{"formula": "ordered SnSe₁.₅Te₀.₅", "sg": "P3m1", "xc": "rev-vdW-DF2", "energy of formation [eV per atom]": -0.1}
{"formula": "Fe₅Ge", "sg": "P3̄m1", "xc": "SCAN", "remark": "doubtful: it includes the strain energy of another functional's geometry", "energy of formation [eV per atom]": -0.1}
{"formula": "Au2Al2C3", "sg": "R3m", "xc": "revTPSS", "remark": "doubtful: it includes the strain energy of another functional's geometry", "energy of formation [eV per atom]": 0.8}
{"formula": "NbLaO₄", "sg": "I4₁/amd", "xc": "DFT-r2SCAN", "energy of formation [eV per atom]": -3.4}
{"formula": "In₄BaAs₂", "sg": "C2/m", "xc": "DFT-PBEsol", "energy of formation [eV per atom]": -0.3}
{"formula": "SnAl₂Se", "sg": "I4̄2d", "xc": "SevenNet-0 (machine-learned potential)", "energy of formation [eV per atom]": -0.2}
{"formula": "CsHBr₂", "sg": "I4/mcm", "xc": "SG4", "energy of formation [eV per atom]": -1.1}
{"formula": "Mn₂Sc", "sg": "Fd3̄m", "xc": "DFT-PBEsol", "energy of formation [eV per atom]": -0.2}
{"formula": "ordered Ge₀.₅Sn₂.₅N₄", "sg": "F4̄3m", "xc": "PET-OMAD-S (machine-learned potential)", "energy of formation [eV per atom]": 0.1}
{"formula": "Ru2Cu3PtAl6", "sg": "P4/mmm", "xc": "DFT-PBEsol", "energy of formation [eV per atom]": -0.5}
{"formula": "InGa2Al3P6", "sg": "P3m1", "xc": "rSCAN", "energy of formation [eV per atom]": -0.6}
{"formula": "Al₂Mn₃Ge", "sg": "Cmmm", "xc": "DFT-HSE06", "remark": "doubtful: it includes the strain energy of another functional's geometry", "energy of formation [eV per atom]": 0.1}